{"formula": "monocation [Zr(C4H4O6)(OH)(H2O)4]⁺ in water solution", "case": "distorted pentagonal bipyramidal, singlet, ligand bound by 1 alcohol O and 1 carboxyl O, protonated at alcohol O and carboxyl O; ligand, in any protonation state: L-tartrate", "xc": "ωB97M-V/SMD//B3LYP-D4 with no outer waters", "Wiberg bond order from Zr to the ligand's alcohol O": 0.78, "Wiberg bond order from Zr to the ligand's carboxyl O": 0.50, "Wiberg bond order from Zr to hydroxide": 0.97, "lowest Wiberg bond order from Zr to water": 0.30, "highest Wiberg bond order from Zr to water": 0.34}